Computed values

SrAgO$_2$ (C2/m) by hybrid DFT (HSE06) -> computed band gap 1.9 eV
Sc$_4$Zr$_2$Al$_2$SiC (I4/mmm) by hybrid DFT (HSE06) (remark: doubtful: it includes the strain energy of another functional's geometry) -> formation energy -0.4 eV per atom
Ir$_7$Rh$_3$ (C2/m) by DFT (PBEsol) -> volume 14 Å³ per atom
SrNiCu$_2$ (R$\bar{3}$m), (10$\bar{1}$0) face, 4.7 Å thick film by DFT (PBEsol) -> surface energy 1.2 J/m²